Simulation summary

Cr8NiZn (P4mm)
functional: GGA-PBE
bulk modulus B: 160 GPa

B2 ZnMn
functional: r²SCAN
bulk modulus B: 94 GPa